Simulation summary

SiS2 (P21/c), freestanding sheet, 3 layers / DFT-HSE06 / calculated minimum vertical band gap: 4.317 eV
Cs4Tl3InI8 (P-3m1) / HSE06@PBE / calculated energy gap: 3.2 eV
magnesium cadmium mercury telluride MgCd2Hg3Te6 (P3m1), neutral Cd-site vacancy (VCd) (site 2 of 2), 36-atom cell / DFT-r2SCAN / average outward displacement of the defect's nearest neighbors: -0.240 angstrom / largest atomic shift in the host crystal: 0.334 angstrom
CsKGeF6 (P3m1) / DFT-PBEsol (remark: doubtful: the cell and its end members may not have kept one structure) / excess enthalpy over a mechanical mixture of P-3 K2GeF6 and P-3 Cs2GeF6: 9.667 meV per atom
CsGaS2-mC16 (C2/c), (001) surface, 13.8 Å film / DFT-PBE / ionization potential (IP): 5.2 eV
double perovskite Ba2LiOsO6 / DFT-PBE (remark: doubtful) / density of states within about 0.4 eV of the Fermi energy: 0.388 states/eV per atom / spin polarisation near the Fermi level: 30.83 %
cristobalite-type GeO2 (P41212), (001) surface plane, 9.0 Å film / vdW-DF / electron affinity: 5.7 eV
tantalum niobium carbide Ta2NbC3 (P-3m1), substitutional P impurity at the C site (PC) (next to 3 Nb and 3 Ta), 1 in 12 / WC (remark: doubtful: it includes the strain energy of another functional's geometry) / substitution energy E_sub: 1.6 eV